DFT results

At the PET-MAD-S 1.6 (machine-learned potential) level, a (11-20)-oriented surface of rhombohedral Al2AsBi (space group R3m, No. 160) (6.4 Å thick) shows a surface energy of 0.55 J m⁻².
At the GGA-PBEsol level, S substituting for Cl in Na3OCl (space group Pm-3m) (1 in 8) shows a computed largest gap near E_F of 2.251 eV and a computed HOMO-LUMO energy gap ΔE_HL of 0.000 eV.
At the GGA-PBEsol level, a 2D form of W2MoReSe7S shows a mean nearest-neighbour distance of 2.478 angstrom, a separation of the outermost nuclei along the surface normal of 3.495 angstrom, an a of 3.238 angstrom, a b-axis length of 11.19 angstrom, a mean interatomic distance between sulfur and its 3 nearest neighbouring atoms of 2.375 angstrom and a mean interatomic distance between selenium and its 3 nearest neighbouring atoms of 2.523 angstrom.
At the MS2 level, the (110) surface of InN (space group F-43m) (10.6 Å film) shows an IP of 5.24 eV.
According to GGA-PBE, a neutral sulfur-on-selenium antisite defect in orthorhombic CuGaSSe (space group I2_12_12_1, No. 24) (32-atom supercell, referenced to the pure elements) has an energy of formation of -0.19 eV.
According to PET-OMat-S (machine-learned potential), a neutral O vacancy in BeO (space group P42/mnm) (32-atom cell, Be-rich) has an energy of formation of 1.82 eV.
According to PW91, a 2D form of NbWTeS3 (remark: doubtful) has a density of electronic states g(E) within roughly 0.4 eV on either side of the Fermi level of 0.509 states/eV per atom.
At the PET-OMat-S (machine-learned potential) level, tetragonal CaMgH4 (space group I4_1md, No. 109) shows a volume per atom of 12.9 Å³/atom.
According to r²SCAN, the (11-20) surface of Nb2CN (space group R-3m) (4.7 Å film) has a work function of 3.91 eV.
According to GGA-PBEsol, cubic Cs4SnPb3Br12 (space group Im-3m, No. 229) has a volume per atom of 39.9 Å³/atom.
At the r²SCAN+D3(BJ) level, a 2D form of trigonal Zn3SiSe (space group P3m1, No. 156) (1L) shows a mean nearest-neighbour distance of 2.436 angstrom, a separation of the outermost nuclei along the surface normal of 3.933 angstrom and an a of 4.028 angstrom.
According to GGA-PBE, a (100)-oriented surface of orthorhombic ZrCoH3 (space group Cmcm, No. 63) (3.5 Å thick) has a slab thickness between the outermost nuclei of 2.228 angstrom and a minimum atomic pair distance r_min of 1.646 angstrom.
According to GGA-PBEsol, a (11-20)-oriented surface of rhombohedral Mg2AsCl (space group R3m, No. 160) (10.9 Å thick) has a conduction band minimum below the vacuum level of 3.81 eV.
At the GGA-PBEsol level, arsenic at the silicon position (next to 2 Ge, 4 Si, 3 Ti and 3 W) in orthorhombic W3Ti5Si6Ge2 (space group Pmm2, No. 25) (16.7% As doping) shows a density of electronic states g(E) within roughly 0.4 eV on either side of the Fermi level of 0.496 states/eV per atom.
At the HSE level, a neutral vacancy on the selenium sublattice (next to 2 Cd and 2 Zn) in monoclinic Cd2ZnSe2Te (space group Cm, No. 8) (36-atom simulation cell) shows a computed largest gap near E_F of 2.051 eV and a computed HOMO-LUMO energy gap ΔE_HL of 2.051 eV.
According to GGA-PBEsol, a (110)-oriented surface of NaTl-type LiAl (4.5 Å thick) has a surface energy of 0.77 J m⁻².
According to HSE06@PBE, the (10-10) surface of wurtzite AlN (space group P63mc) (5.4 Å film) has a computed direct gap E_g,dir of 3.861 eV. Measurements on bulk AlN (hexagonal, P63mc) find a band gap of 6.28 eV (0 K).
At the r²SCAN level, orthorhombic Mg3ZnTeSe3 (space group Imma, No. 74) (remark: doubtful) shows a m_h* (harmonic average over directions) of 0.572 m_e.
According to PBE+D3(BJ), chromium at the molybdenum position in hexagonal WMoS2Se2 (space group P-6m2, No. 187) (1 out of 4) (remark: doubtful) has a substitution energy E_sub of 0.93 eV.
According to GGA-PBEsol, a slab cut parallel to the (010) plane of ordered W0.5Mo0.5Si2 (~8 Å slab cut parallel to {001} of the tetragonal parent structure, with Al occupying the outermost Si sites) has a work function of 3.32 eV.
According to GGA-PBEsol, a (010)-oriented surface of monoclinic Mn2CoNiP2 (space group P2_1/m, No. 11) (3.4 Å thick) has a mean nearest-neighbour distance of 2.258 angstrom, a slab thickness between the outermost nuclei of 2.043 angstrom and a minimum atomic pair distance r_min of 2.199 angstrom.
At the PW91 level, a (100)-oriented surface of orthorhombic Si3C (space group Pmn2_1, No. 31) (6.7 Å thick) shows a conduction band minimum below the vacuum level of 4.61 eV.
At the MACE-MPA-0 (machine-learned potential) level, a neutral palladium-on-phosphorus antisite defect in tetragonal BaPd2PAs (space group P4/mmm, No. 123) (30-atom supercell, referenced to the pure elements) shows an energy of formation of 0.62 eV.
According to PBE+D4, a (110)-oriented surface of NaCl (4.0 Å thick) has an IP of 6.58 eV. Experimentally, NaCl (Fm-3m) has an ionisation energy of 8.54 eV (photoelectric threshold).